DFT results

Crystal & Space group & Case & Method & Result \\
\hline
ZrSSe & P-3m1, trigonal & nanosheet, 1L & rev-vdW-DF2 & mean nearest-neighbour (NN) spacing 2.606 Å; thickness between the outermost atoms 3.027 Å; cell length a 3.718 Å \\
VCoSi & F-43m & (110) surface, 5.7 Å film & PBE & mean nearest-neighbour (NN) spacing 2.277 Å; film thickness t from the outermost nuclear positions 3.747 Å; shortest interatomic distance 2.256 Å \\
SnZnSSe & R3m, rhombohedral & nanosheet, layer count 3 & rev-vdW-DF2 & mean nearest-neighbour (NN) spacing 2.504 Å; thickness between the outermost atoms 20.68 Å; average interlayer distance d 7.907 Å \\
NbS2Br2 & P-1, triclinic & nanosheet, 1L & r2SCAN+D3(BJ) & mean nearest-neighbour (NN) spacing 2.390 Å; thickness between the outermost atoms 4.056 Å; cell length a 6.609 Å; b-axis length 11.33 Å \\
CoZn & P63/mmc & (10-10) surface, 6.8 Å film & PBE & mean nearest-neighbour (NN) spacing 2.453 Å; film thickness t from the outermost nuclear positions 5.084 Å; shortest interatomic distance 2.346 Å \\
WSSe & P-3m1 & sheet, 4 layers & PBE+D3(BJ) & mean nearest-neighbour (NN) spacing 2.454 Å; thickness between the outermost atoms 22.07 Å; average interlayer distance d 6.289 Å \\
PdCdO3 & Cc, monoclinic & (010) surface plane, film thickness 21.3 Å & PBEsol & mean nearest-neighbour (NN) spacing 1.961 Å; film thickness t from the outermost nuclear positions 19.45 Å; shortest interatomic distance 1.870 Å \\
TaWSi4 & Cmmm & (010) surface, 8.0 Å film & PBEsol & mean nearest-neighbour (NN) spacing 2.535 Å; film thickness t from the outermost nuclear positions 6.404 Å; shortest interatomic distance 2.514 Å \\